{"formula": "Pd5AgBi2", "sg": "I4/mmm", "xc": "r2SCAN", "interband imaginary permittivity ε″ at 3 eV": 12, "interband imaginary permittivity ε″ at 5 eV": 5.9}
{"formula": "TaPt6In", "sg": "P4/mmm", "xc": "r2SCAN", "interband imaginary permittivity ε″ at 0.5 eV": 7.9, "interband imaginary permittivity ε″ at 0.75 eV": 25, "interband imaginary permittivity ε″ at 1 eV": 28, "interband imaginary permittivity ε″ at 1.25 eV": 36, "interband imaginary permittivity ε″ at 1.5 eV": 43, "interband imaginary permittivity ε″ at 2 eV": 36}
{"formula": "LaYPtCu", "sg": "Amm2", "xc": "r2SCAN", "interband imaginary permittivity ε″ at 3 eV": 9.8, "interband imaginary permittivity ε″ at 5 eV": 7.5}
{"formula": "YMgPt", "sg": "Pnma", "xc": "r2SCAN", "interband imaginary permittivity ε″ at 0.5 eV": 68, "interband imaginary permittivity ε″ at 0.75 eV": 52, "interband imaginary permittivity ε″ at 1 eV": 39, "interband imaginary permittivity ε″ at 1.25 eV": 31, "interband imaginary permittivity ε″ at 1.5 eV": 24, "interband imaginary permittivity ε″ at 2 eV": 17}
{"formula": "La6PdZn5", "sg": "Cmmm", "xc": "r2SCAN", "interband imaginary permittivity ε″ at 3 eV": 8.4, "interband imaginary permittivity ε″ at 5 eV": 7.7}
{"formula": "IrZn2", "sg": "Cmcm", "xc": "r2SCAN", "interband imaginary permittivity ε″ at 0.5 eV": 11, "interband imaginary permittivity ε″ at 0.75 eV": 13, "interband imaginary permittivity ε″ at 1 eV": 25, "interband imaginary permittivity ε″ at 1.25 eV": 28, "interband imaginary permittivity ε″ at 1.5 eV": 22, "interband imaginary permittivity ε″ at 2 eV": 20}
{"formula": "LaPtAl4", "sg": "Cmcm", "xc": "r2SCAN", "interband imaginary permittivity ε″ at 3 eV": 14, "interband imaginary permittivity ε″ at 5 eV": 7.3}
{"formula": "Ta4Ru5Zn", "sg": "P4/mmm", "xc": "r2SCAN", "interband imaginary permittivity ε″ at 0.5 eV": 52, "interband imaginary permittivity ε″ at 0.75 eV": 44, "interband imaginary permittivity ε″ at 1 eV": 28, "interband imaginary permittivity ε″ at 1.25 eV": 24, "interband imaginary permittivity ε″ at 1.5 eV": 19, "interband imaginary permittivity ε″ at 2 eV": 23}